Computed values

At the rev-vdW-DF2 level, O2 adsorbed on Si-terminated IrSi(011) (axes b < a < c) (remark: some starts fell apart, so it may be short-lived) shows a zero-point energy change on adsorption of 0.04 eV, a net Bader charge on the adsorbate of -1.61 e, a work function change on adsorption (one adsorbate per 1.57 nm²) of 0.46 eV and a highest harmonic wavenumber of the adsorbate of 581 cm-1.
At the GGA-PBEsol level, the band of the antisymmetric C-H stretch of CH3 bonded to Si (6 modes per cell) at the reacting site after the step O-H* + SiMe3(NMe2) → O-SiMe3* + HNMe2 on amorphous Al2O3 with 7.2 OH/nm² (lateral cell size 1.1 nm²) (remark: one small patch, and a learned potential made the glass; the product may have lower forms) shows a mean length of the stretching bonds of 1.104 Å.
At the r²SCAN level, an In atom (with a share of the trapped electrons; neighbours O at 2.15, 2.21, 2.24 and 2.35 Å; nearest metal Ga at 2.71 Å; 4.44 Å from the defect) at an O vacancy holding one H (charge -1; as H on metal; the missing O was bonded to 2 In and 2 Ga; nearest metals Ga at 1.8 Å, Ga at 2.2 Å, In at 2.3 Å, In at 2.3 Å and Ga at 3.4 Å) in amorphous indium gallium zinc oxide with an atomic ratio of In:Ga:Zn = 4:1:1 (remark: such values missed their lab check, which had only other elements; a learned potential made the glass; the structure isn't a minimum in HSE06; it may ionize in a larger cell; metals trap two of the electrons, and in HSE06 such forms are almost never as stable as charge +1) shows a quadrupole coupling C_Q of ¹¹⁵In of -226 MHz and a field-gradient asymmetry η of 0.63.
According to r²SCAN+rVV10, the reaction N-H* + HfCl4 → N-HfCl3* + HCl on α-cristobalite SiO2(101) with 4.9 NH2 per nm² (1.63 nm² cell) (remark: the slab has a lower form; the surface is metastable, as it has a lower form) has a length of the new Hf-N bond in the product of 2.06 Å.
According to rev-vdW-DF2, the reaction Rh(acac)(CO)2* → Rh(CH3C(O)CHC(CH2)O)(CO)2* + H* on Rh(111) precovered with 10.2 H per nm² (1.57 nm² cell, acac: acetylacetonate) (remark: this method missed its lab check on clean surfaces' barriers) has an activation barrier from the adsorbed reactant of 0.43 eV, an energy of the transition state relative to the gas-phase reactant of -2.48 eV and an energy of the transition state less that on the clean surface, both relative to the gas of 0.44 eV.
According to ωB97X-D3(BJ), gaseous P(vinyl)⁺ (doublet, rearranged, cation of: vinylphosphorus) has a Hirshfeld charge on the P atom of 0.59 e and a Hirshfeld spin population on the P atom of 0.92.
At the rev-vdW-DF2 level, the CH2CCHCCH adsorbate on the Al/Ir-terminated IrAl(110) facet shows a zero-point energy change on adsorption of 0.1 eV, a net Bader charge on the adsorbate of -1.46 e, a work function change on adsorption (one adsorbate per 1.02 nm²) of -0.60 eV and a highest harmonic wavenumber of the adsorbate of 3066 cm-1.
At the LAK on r²SCAN geometries level, an O atom (bonded to 4 In; 2.78 Å from the defect) at interstitial H (charge -1; as a hydroxyl; nearest metals In at 2.6 Å, In at 2.8 Å, In at 2.8 Å, In at 2.9 Å and Ga at 3.0 Å) in amorphous In-Ga-O with In:Ga = 3:1 (remark: such values missed their lab check; a learned potential made the glass; the structure isn't a minimum in HSE06; it may ionize in a larger cell; metals trap two of the electrons, and in HSE06 such forms are almost never as stable as charge +1; includes a lasting rearrangement of the glass) shows a quadrupole coupling C_Q of ¹⁷O of 2.07 MHz.
According to DD-r²SCAN, N on Si's site in β-Si3N4 [P63/m] (net spin 1 μB at charge -2 and 0 μB at charge -3) (remark: such values missed their lab check) has a vertical emission energy if radiative (electron capture at charge -2) of 0.65 eV, a vertical photoionization energy (electron release from charge -3) of 4.60 eV, a vertical emission energy if radiative (hole capture at charge -3) of 2.35 eV and a vertical photoionization energy (hole release from charge -2) of 6.30 eV.
According to r²SCAN with HSE06 band edges + a polaron self-interaction correction, the Zn_Zr defect in HZO [P-1, No. 2] (alloy with ordered site occupancies) (remark: a charge may not be stable; the host's gap may be too narrow; the carriers probably lie mostly on the host's atoms) has a transition level above valence band (0/-1) of 1.17 eV, a transition level below conduction band (0/-1) of 4.21 eV, a transition level above valence band (-1/-2) of 1.28 eV and a transition level below conduction band (-1/-2) of 4.10 eV.
According to RPBE//rev-vdW-DF2, OH adsorbed on Ni-terminated δ-Ni2Si(100) (axes b < a < c) (remark: the same calculation in rev-vdW-DF2 missed its lab check) has a formation energy (against H2O(g) and H2(g)) of -0.26 eV.
At the r²SCAN level, a C dangling bond (backed by three C, a C on a Si site of the top layer) with added Cl near the interface of SiO2 on the polar faces of 4H-SiC (model 4) (1.1 Å inside 4H-SiC from interface 1, SiO2/4H-SiC on the (0001) Si face) (remark: one site in one model; shallow levels aren't counted; a lower structure may be missing) shows a stable charge across the gap of 4H-SiC of 0.00 e.
According to harmonic transition-state theory on RPBE//rev-vdW-DF2, the reaction Ru(PhEt)(chd)* → Ru(PhEt)* + chd* on Ru(0001) precovered with 7.5 NH per nm² (1.59 nm² cell, PhEt: ethylbenzene, chd: 1,3-cyclohexadiene) (remark: DFT didn't follow the whole path; may be too fast, as any rise to the separated fragments isn't counted; the reactant is unbound in this method, so this means little) has a log10 of the forward rate constant in s⁻¹ (200 °C) of -20.7, a log10 of the forward rate constant in s⁻¹ (300 °C) of -14.9 and a log10 of the forward rate constant in s⁻¹ (400 °C) of -10.8.
According to optB86b-vdW, a parallel bilayer of CdI2-type CaCl2 on InSe in AbbA BcA stacking (site order bottom to top, uppercase = anion, coherently strained layers) (remark: not checked against measurements) has a valence band maximum relative to the vacuum above of -5.990 eV and a conduction band minimum relative to the vacuum above of -4.445 eV.
According to scalar-relativistic r²SCAN, the Co + Pb system (two neutral atoms in free space) (lowest electronic state located, positive if the negative end points away from Pb) has a dipole moment (0.35 Å apart) of -2.62 D, a dipole moment (0.4 Å apart) of -2.83 D, a dipole moment (0.45 Å apart) of -0.41 D, a dipole moment (0.5 Å apart) of -0.31 D, a dipole moment (0.6 Å apart) of 0.71 D and a dipole moment (0.7 Å apart) of 1.75 D.
According to rev-vdW-DF2, an adsorbed Cl atom on NiSi(010) with mixed Ni–Si termination (axes b < a < c, 1.7 Cl atoms/nm², most stable site) (remark: this method missed its lab check on pure metals) has an adsorption energy (Cl taken from gaseous HCl minus ½ H2, negative if exothermic) of -1.31 eV.
According to HSE, the P_i defect in CuAu-ordered AlGaAs2 (alloy with ordered site occupancies) (remark: a lower state may be missing; a further charge may be stable; this method missed its lab check) has a highest stable charge of 1 e and a lowest stable charge of -1 e.
According to r²SCAN, yttrium-doped AlN, hexagonal BN-like polymorph with planarity enforced, 16.7% cation-site doping (stress-free, Al40Y8N48 SQS supercell, one configuration) (remark: not checked against measurements) has a lattice constant a of 3.402 Å and a lattice constant c of 4.383 Å.
According to ωB97M-V/C-PCM//B3LYP-D4, NH2O⁻-induced Si–C bond scission in Si(OSiH3)3–CH3 (low-k OSG cluster model) in aqueous solution (3 extra explicit H2O, [etchant] = 1 M, associative pathway) (remark: this method missed its lab check; the change with temperature is unreliable; B3LYP-D4 and ωB97M-V disagree, so the saddle may be misplaced) has a log10 of the Eyring rate per bond in s⁻¹ (80 °C, 1 mol/L of etchant) of -7.1.
According to HSE06-D3(BJ) on r²SCAN+rVV10 geometries, monolayer WSe2 capped with one layer of H-MoSTe (inner Te, central Mo, outer S) in the AbA CbC arrangement (site order bottom to top, uppercase = anion, coherently strained layers) (remark: not checked against measurements; sensitive to the layer spacing, which this method didn't relax) has an energy relative to AbA BaB stacking of 60.24 meV per unit cell.
According to r²SCAN+rVV10, the reaction Si-C + HF → Si-F + H-C of one molecule with one Si-C bond in amorphous SiCN:H with a hydrogen content of 21 at.% (simulation cell Si46N32C26H28) (at one 1.91 Å bond picked as typical, with the attacked Si bonded to 2 N and 2 C, and the leaving C to 4 Si at angles of 98°, 118° and 137° to the bond, at the transition state) (remark: the glass is a bond-switching model) has a Bader charge of the attacked Si of 2.84 e, a Bader charge of the leaving C of -2.54 e, a Bader charge of the molecule's F of -0.80 e and a Bader charge of the transferred H of 0.44 e.
According to r²SCAN molecular dynamics, the Si knock-on in SiGe [F-43m, No. 216] (PKA bonded to 4 Ge, 144-atom supercell, T = 0 K, recoil about 3° off [111] and 3° from the direction to a bonded neighbor, impact parameter 0.1 Å with the Ge atom 2.4 Å ahead, single trajectory at a PKA energy of 15.7 eV) has a distance of the struck atom from its site (at 3.27 fs) of 0.34 Å, a distance of the struck atom from its site (at 5.55 fs) of 0.56 Å, a distance of the struck atom from its site (at 8.13 fs) of 0.77 Å, a distance of the struck atom from its site (at 11.54 fs) of 0.94 Å, a distance of the struck atom from its site (at 17.3 fs) of 0.85 Å and a distance of the struck atom from its site (at 25.75 fs) of 0.42 Å.
According to r²SCAN-D4/SMD//B3LYP-D4, the aqueous cleavage of the Ge-F bond of Ge(OH)3-F by acid hydrolysis with H3O⁺ (3 further explicit waters, etchant at 1 mol/L, associative path) (remark: this method missed its lab check; probably too high, as the hydronium must stay beside the bond) has a Gibbs energy of the reactant complex relative to the separated reactants (25 °C) of 25.5 kJ/mol, a Gibbs energy of the first transition state relative to the separated reactants (Ge-O forms, 25 °C) of 35.1 kJ/mol, a Gibbs energy of the intermediate relative to the separated reactants (adduct, 25 °C) of 25.0 kJ/mol, a Gibbs energy of the second transition state relative to the separated reactants (Ge-F breaks and 2 H transfers, 25 °C) of 56.2 kJ/mol and a Gibbs energy of the product complex relative to the separated reactants (25 °C) of 33.7 kJ/mol.
According to ωB97M-V//ωB97X-D3(BJ), the gas-phase dissociative ionization e⁻ + GaMeBr2 → GaMeBr + Br⁺ + 2 e⁻ (remark: not checked against measurements) has a thermochemical threshold energy at 0 K of 15.40 eV.